gas-phase formation of Pt(NH₂)₂F₄ and HF from Pt(NH₂)F₅ and NH₃ by protonolysis | transition-state theory with Eckart tunneling on ωB97M-V//ωB97X-D3(BJ) (remark: this method missed its lab check on rates; needs a change of spin, so may be far slower; overstated, as the saddle lies below the reactants; a path in another spin may be far faster; strong spin-orbit coupling is left out) | log10 of the rate constant in cm³ molecule⁻¹ s⁻¹ (100 °C, triplet path, high-pressure limit): -11.2 | log10 of the rate constant in cm³ molecule⁻¹ s⁻¹ (200 °C, triplet path, high-pressure limit): -11.4 | log10 of the rate constant in cm³ molecule⁻¹ s⁻¹ (300 °C, triplet path, high-pressure limit): -11.5 | log10 of the rate constant in cm³ molecule⁻¹ s⁻¹ (400 °C, triplet path, high-pressure limit): -11.5